Formula & Symmetry & Method & Result \\
\hline
Hg₄At₃Br₅ & Cm & TASK & m_e* 0.94 mₑ \\
Si₂CGe & Pmm2 & vdW-DF & electronic density of states near the Fermi level (within about 0.2 eV) 0.071 states/eV per atom \\
AgAl₅ & P1̄ & v2-sregTM & electronic density of states near the Fermi level (within about 0.2 eV) 0.331 states/eV per atom \\
RbRhS₂ & P3̄m1 & r2SCAN meta-GGA & directional harmonic mean hole mass ⟨1/m_h*⟩⁻¹ 1.297 mₑ \\